DFT results

Formula, Space group, System, Theory, Remark, Result
MgO, -, "Gd(Mg) center, q = +1, defect density 1×10²⁰ cm⁻³, without phonon-carrier scattering", HSE06 (partly with r2SCAN force constants) + T-matrix and Boltzmann transport, the same calculation in r2SCAN missed its lab check on dopants that give free carriers, lattice thermal conductivity κ_L at 300 K in the mass-only approximation for defect scattering 43.1 W/(m·K)
ZnInGaO4, R3m, "Mg(In) center, modeled as ordered, 1 x 10^20 defects per cm^3 of charge +1, ignoring phonon scattering by free carriers, mean over all directions", PBEsol (partly with r2SCAN force constants) + T-matrix and Boltzmann transport, "the same calculation in r2SCAN missed its lab check on dopants that give free carriers; the real, disordered material conducts heat much less well", lattice thermal conductivity κ_L at 300 K in the mass-only approximation for defect scattering 21.6 W/(m·K)
ScRh6P4, P-6, crystal structure from r2SCAN, LAK, -, "resistivity–mean free path product for transport along a, constant-λ approximation 63.5 ×10⁻¹⁶ Ω m²; ρλ along the c axis at constant λ 16.1 ×10⁻¹⁶ Ω m²; ρλ product (constant mean free path, from the direction-averaged conductivity) 32.1 ×10⁻¹⁶ Ω m²"
one gallium atom on an unsupported 1H-phase TaS2 monolayer with one sulfur vacancy on the upper side, -, adsorbed from above, rev-vdW-DF2, -, "net Bader charge of Ga 0.61 e; Hirshfeld atomic spin moment, Ga 0.00 μ_B; total spin magnetic moment 0 μ_B; shortest Ga–S interatomic distance 2.67 Å; shortest Ga–Ta interatomic distance 3.48 Å"
the gas-phase dissociative ionization e⁻ + HCN → CN⁺ + H + 2 e⁻, -, parent molecule: hydrogen cyanide, ωB97M-V//ωB97X-D3(BJ), -, thermochemical threshold E_th(0 K) 19.48 eV
gaseous ZnMe(SMe), -, name: (methanethiolato)(methyl)zinc, ωB97M-V//ωB97X-D3(BJ), not checked against measurements; the ion is at best metastable, adiabatic EA -0.02 eV; E(neutral) − E(anion) at the anion's equilibrium geometry 0.92 eV
amorphous SiO2 with 4.1 OH per nm², -, "tetrakis(ethylmethylamido)hafnium adsorbed on a full inhibitor layer of (dimethylamino)trimethylsilane (bound by SiMe3(NMe2) + H* → SiC3H9* + C2H7N; 2.8 per nm²), less one molecule per cell,, 1.45 nm² cell", transition-state theory on optB88-vdW//r2SCAN+rVV10, not checked against measurements; one patch of a glass that a learned potential made; the slab has a lower form; with estimated vibrations, base-10 logarithm of the rate constant for desorption of the intact molecule in s⁻¹ at 150 °C 7.6; base-10 logarithm of the rate constant for desorption of the intact molecule in s⁻¹ at 250 °C 10.0; base-10 logarithm of the rate constant for desorption of the intact molecule in s⁻¹ at 350 °C 11.7
rutile TiO2, P42/mnm, "H(i)–H(i) complex, charge 0, spin 1, about C1 symmetry, nucleus: O with 3 Ti at 1.89 to 2.04 Å and 1 H at 2.02 Å, 5.73 Å from the atom with the most spin", DFT-HSE06, -, "isotropic hyperfine parameter a for ¹⁷O 2.93 MHz; axial component of the ¹⁷O hyperfine tensor, (A∥ − A_iso)/2 -1.38 MHz; ¹⁷O NQCC -1.22 MHz; EFG asymmetry parameter η 0.64; Voronoi spin population of the atom 0.014 electrons; s-projected spin magnetization within the atom's PAW sphere -0.001 electrons"